crystal	symmetry	method	result
Ni<sub>3</sub>RuSi<sub>4</sub>	Pm	GFN1-xTB (tight binding)	frequency of the lowest Γ-point optical mode (negative values denote imaginary frequencies) 82.30 cm^-1
Hf5NbN6	P-3m1	DFT-PBEsol	DOS within ~0.4 eV of E<sub>F</sub> 0.318 states/eV per atom